{"compound": "CaPtN", "space_group": "P42/mmc", "method": "r2SCAN meta-GGA", "width of hyperbolic range [eV]": 1.43, "mean interband ε2 from 800 to 2500 nm": 12}
{"compound": "BaSrSiO4", "space_group": "P212121", "method": "r2SCAN meta-GGA", "elastic constant (C44) [GPa]": 43.3, "elastic constant (C55) [GPa]": 48.2, "elastic constant (C66) [GPa]": 44.1}
{"compound": "V4Ru5In", "space_group": "P4/mmm", "method": "r2SCAN meta-GGA", "colour CIELAB (L*)": 82, "colour CIELAB (a*)": 0.00, "colour CIELAB (b*)": -2, "colour CIELAB (C*)": 2}
{"compound": "Rb4RhO5", "space_group": "I4", "method": "r2SCAN meta-GGA", "electron effective mass [electron masses]": 26.00}
{"compound": "CrRhGeO6", "space_group": "P42nm", "method": "HSE06 hybrid DFT", "calculated least direct gap [eV]": 0.09}
{"compound": "Sc2Rh5InB2", "space_group": "P4/mbm", "method": "r2SCAN meta-GGA", "electrons per atom (filled shells, Sc 3d)": 1.7, "band centre from the Fermi level (filled shells, Sc 3d) [eV]": -2.65, "electrons per atom (filled shells, Rh 4d)": 8.3, "band centre from the Fermi level (filled shells, Rh 4d) [eV]": -3.02, "electrons per atom (filled shells, In 5s)": 1.0, "band centre from the Fermi level (filled shells, In 5s) [eV]": -6.71}
{"compound": "AgBiSnS4", "space_group": "Imma", "method": "r2SCAN+rVV10", "hole mass (along c) [m_e]": 0.68, "hole mass (along b) [m_e]": 2.1, "hole mass (along a) [m_e]": 4.2}
{"compound": "ZnPtF6", "space_group": "R-3", "method": "GW (G0W0@r2SCAN)", "calculated least direct gap [eV]": 5.71, "quasiparticle weight at valence top": 0.77, "quasiparticle weight at conduction bottom": 0.79, "calculated band gap with spin-orbit coupling [eV]": 5.58, "calculated least direct gap with spin-orbit coupling [eV]": 5.61}
{"compound": "CaNi4In2", "space_group": "I4/mcm", "method": "r2SCAN meta-GGA", "electrons per atom (filled shells, Ni 3d)": 9.0, "band centre from the Fermi level (filled shells, Ni 3d) [eV]": -1.58, "electrons per atom (filled shells, In 5s)": 1.3, "band centre from the Fermi level (filled shells, In 5s) [eV]": -6.24, "electrons per atom (filled shells, In 5p)": 2.6, "band centre from the Fermi level (filled shells, In 5p) [eV]": -3.03}
{"compound": "HfRh5Ge", "space_group": "P4/mmm", "method": "r2SCAN meta-GGA", "mean Bader charge (Hf) [e]": 1.79, "mean Bader charge (Rh) [e]": -0.44, "mean Bader charge (Ge) [e]": 0.39}
{"compound": "GeIrS", "space_group": "P21/c", "method": "r2SCAN meta-GGA", "mean Bader basin volume (Ge) [Å³]": 14.1, "mean Bader basin volume (Ir) [Å³]": 18.1, "mean Bader basin volume (S) [Å³]": 17.9}
{"compound": "Na6(PO4)2·H2O", "space_group": "C2/c", "method": "HSE06 hybrid DFT", "calculated band gap [eV]": 6.46}